We ran hybrid DFT (HSE06) on the complex formed by Ge at the Al position and Zr at the Al position in corundum (alumina) (charge +1, spin 1/2, about C3 symmetry, nucleus: Al with 6 O at 1.82 to 2.03 Å, 3.76 Å from the atom with the most spin, mean of 3 alike) (remark: this charge is never the stable one) and found that its ²⁷Al nuclear quadrupole coupling constant (NQCC) is 3.77 MHz, its EFG asymmetry parameter η is 0.88, its Voronoi atomic spin population ρ is 0.003 electrons, its Ns↑ − Ns↓ in the atom's PAW sphere is 0.001 electrons, its p-orbital spin population in the atom's PAW sphere is 0.001 electrons and its atomic d spin population ρd (PAW sphere) is 0.001 electrons. We ran hybrid DFT (HSE06) on the complex formed by Hf at the Al position and Si at the Al position in wurtzite aluminum nitride (P6₃mc) (charge +1, spin 1/2, about C1 symmetry, nucleus: Al with 4 N at 1.86 to 1.89 Å, 3.18 Å from the atom with the most spin) (remark: sensitive to the k-mesh) and found that its ²⁷Al nuclear quadrupole coupling constant (NQCC) is -2.03 MHz, its EFG asymmetry parameter η is 0.89, its Voronoi atomic spin population ρ is 0.015 electrons, its Ns↑ − Ns↓ in the atom's PAW sphere is 0.004 electrons, its p-orbital spin population in the atom's PAW sphere is 0.005 electrons and its atomic d spin population ρd (PAW sphere) is 0.001 electrons.